HSE06 on r²SCAN geometries run on InGaZnO₄ in a low-density amorphous state at 5.53 g/cm³, Zn atom (neighbours O at 1.91, 1.92 and 1.98 Å; H at 1.75 Å; nearest metal Zn at 3.09 Å; 1.75 Å from the defect) at interstitial H (charge 0; as H on metal; nearest metals Zn at 1.7 Å, Zn at 1.8 Å, Ga at 3.1 Å, Zn at 3.4 Å and Ga at 3.6 Å) (remark: a learned potential made the glass; the structure isn't a minimum in HSE06; this form is never the stable one in HSE06) finished: s-orbital spin population in the atom's PAW sphere = -0.005 electrons, atomic p spin population (PAW sphere) = 0.025 electrons, l = 2 spin population in the atom's PAW augmentation sphere = 0.045 electrons
r2SCAN run on antipolar o-ZrO₂ (Pbca) with 12.5% of cation sites occupied by Ga and 12.5% by Ta, zero external stress, random alloy modelled by one Zr₂₄Ga₄Ta₄O₆₄ SQS (remark: not checked against measurements) finished: pseudocubic lattice parameter, shortest axis = 4.992 angstrom, intermediate pseudo-cubic cell parameter = 5.057 angstrom, length of the longest pseudocubic cell edge = 5.211 angstrom
r²SCAN+rVV10 run on surface-chlorinated monoclinic HfO₂(-111) (Cl coverage: 9.2 atoms/nm²), reaction Hf(acac)2* + Cl* + Hacac(g) → Hf(acac)3* + HCl(g) at a top Hf atom (originally bonded to 4 O and 3 Cl), surface unit cell of 1.31 nm² (remark: not checked against measurements; a state may be metastable; crowded by its periodic images; includes the strain of a crowded layer; may include a rearrangement of the surface) finished: reaction energy of the ligand's uptake = 0.12 eV
HSE06 on r²SCAN geometries run on amorphous In-Ga-Zn oxide (In:Ga:Zn = 2:1:1), O atom (bonded to 2 In and 1 Zn at 1.85 to 2.16 Å), defect-free, quenched sample 7 (remark: such values missed their lab check; a learned potential made the glass) finished: ¹⁷O quadrupole coupling C_Q (eQV_zz/h) = 4.53 MHz